Computed values

Task: estimate the DFT (r2SCAN) result for interstitial Cu in monoclinic HfO2 (space group P21/c) (charge +3) (remark: such values missed their lab check, which had only other elements; the frozen core may make Hf's shifts 10 to 20% too large).
Answer: initial-state Hf 4f binding-energy shift from the perfect crystal (mean over 2 atoms 2.6 Å from the defect's centre) 0.74 eV, initial-state Hf 4f binding-energy shift from the perfect crystal (mean over 2 atoms 3.0 Å from the defect's centre) 0.84 eV and initial-state Hf 4f binding-energy shift from the perfect crystal (mean over 2 atoms 3.3 Å from the defect's centre) 0.66 eV